First-principles data

Compound	System	Method	Remark	Result
Si(111) terminated with one H per outermost Si atom	etch step (*Si)3SiF + HF(g) + HF(g) → (*Si)2SiF2 + *SiH + HF(g) (HF breaking the Si-Si back bond, with a second HF as the proton's relay), 1.15 nm² supercell	transition-state theory on RPBE//r2SCAN+rVV10	r2SCAN+rVV10 missed its lab check on barriers	log10 of the kinetic constant in s⁻¹ for the adsorbed molecule passing over the barrier at 25 °C -20.6
otherwise H-covered Si(110)	reaction Si2H6(g) → Si2H5* + H* (dissociative adsorption; Si2H5 goes to the Ge atom and H to the Si atom) at two bonded surface atoms (bare Si and bare Ge), 1.25 nm² cell	transition-state theory on HSE06-D3(BJ)//r2SCAN+rVV10	r2SCAN+rVV10 missed its lab check on barriers	log10[k(800 °C)/s⁻¹], starting from the adsorbed state 10.4; log10[k(1000 °C)/s⁻¹], starting from the adsorbed state 10.7
hydroxylated α-cristobalite SiO2(101) with 4.9 single silanols per nm²	etch step (*NH)(*O)2SiF + HF(g) + HF(g) → (*O)2SiF2···*NH2 + HF(g) (HF adding across the Si-N back bond, with a second HF as the proton's relay; NH in place of one of the site's O neighbours), 1.63 nm² supercell	transition-state theory on ωB97M-V//r2SCAN+rVV10	r2SCAN+rVV10 missed its lab check on barriers; the products lie above the transition state	log10 of the kinetic constant in s⁻¹ for the adsorbed molecule passing over the barrier at 25 °C 2.2; log10 of the kinetic constant in s⁻¹ for the adsorbed molecule passing over the barrier at 250 °C 6.3; log10 of the kinetic constant in s⁻¹ for the adsorbed molecule passing over the barrier at 600 °C 8.4